Computed values

| crystal | space group | system | theory | remark | result |
|---|---|---|---|---|---|
| diamond cubic Si | Fd-3m | Se–vacancy defect pair (Se<sub>Si</sub>–V<sub>Si</sub>), net magnetization 1 μB (q = +1), 2 μB (q = 0) | HISS | the spin is unsure; such values missed their lab check | emission linewidth at 0 K for electron capture by the +1 charge state 0.14 eV |
| m-HfO<sub>2</sub> | - | P atom occupying an O lattice site (P<sub>O</sub>), at the O site with 3 Hf neighbors (average distance 2.08 Å), spin moment 0 μB in the +1 charge state and 1 μB in the 0 charge state | DFT-r2SCAN | it has rearranged away from the named sites; a lower electronic state was found; one charge is never the lowest (negative U); the host also self-traps holes; such values missed their lab check | emission FWHM at 0 K for hole capture in charge state 0 0.43 eV |
| beta-Si<sub>3</sub>N<sub>4</sub> | - | Cr atom occupying a Si lattice site (Cr<sub>Si</sub>), net magnetization 3 μB (q = -1), 4 μB (q = -2) | DD-r2SCAN | such values missed their lab check | emission linewidth at 0 K for electron capture by the -1 charge state 0.57 eV; emission FWHM at 0 K for hole capture in charge state -2 0.59 eV |
| 4H-SiC | P63mc | Os on Si's site, on the hexagonal site of Si, net spin 0 μB at charge 0 and 1 μB at charge -1 | DD-r2SCAN | such values missed their lab check | emission FWHM at 0 K for hole capture in charge state -1 0.38 eV |
| wurtzite GaN | - | As–H defect pair (As<sub>N</sub>–H<sub>i</sub>), total magnetic moment 1 μB for q = 0 and 0 μB for q = -1, metastable configuration at q = 0 | DFT-r2SCAN | one charge is never the lowest (negative U); such values missed their lab check | emission FWHM at 0 K for hole capture in charge state -1 0.33 eV |